Calculated properties

At the B3LYP-D4/C-PCM level, the second transition state of HF2⁻-induced Sn-O bond cleavage, with NH4⁺ present, in the SnO2 cluster model Sn(OH)3-OSn(OH)3 in aqueous solution (3 further explicit waters, etchant at 1 mol/L, its parts already together, a path on which the metal first binds the new group; at this point: Sn-F forms) shows a Sn–O distance to the leaving group of 2.061 Å, an abs(ν_imag) of 90 cm-1, a Sn···F distance for the bond being formed of 3.033 Å and an angle between the forming bond and the leaving-group bond of 76 °.